When a scandium atom occupying a zinc lattice site in ordered Mg0.5Zn0.5O [Pmc2_1, orthorhombic] (chemically ordered alloy) is calculated with DFT (r2SCAN), the Bader charge of the Sc atom in charge state +1 is 2.03 e.
When a neutral Sc atom on In's site in 2×2 In adatom structure of clean InN(0001) (slab model with a 1.30 nm² lateral cell) is calculated with r2SCAN+rVV10, the Bader charge of the Sc atom (in an adatom's place) is 1.43 e, the Bader charge of the Sc atom (in the top atomic layer (a site that bears an adatom)) is 1.82 e, the Bader charge of the Sc atom (in the top atomic layer (a threefold site)) is 1.87 e, the Bader charge of Sc in the third atomic layer is 1.90 e and the scandium Bader charge, fifth atomic layer is 1.91 e.